{"formula": "ordered Sn₀.₅Ge₀.₅ScSbS₄", "sg": "C222", "xc": "DFT (PBEsol)", "remark": "doubtful: the cell and its end members may not have kept one structure", "E_mix (ref. SnScSbS₄ and GeScSbS₄, both I4̄m2) [meV per atom]": -2.505}